DFT results

Calculations on Sr2HgGe (P4/mmm, no. 123) (P4/mmm atomic arrangement with 67% mixed pairs) with DFT-LDA yield a formation enthalpy of -0.6 eV atom⁻¹.